WC run on (101̄1) Ta₆Ru₇ surface (R3̄m, rhombohedral), 13.1 Å thick layer finished: theoretical band gap = 0.0 eV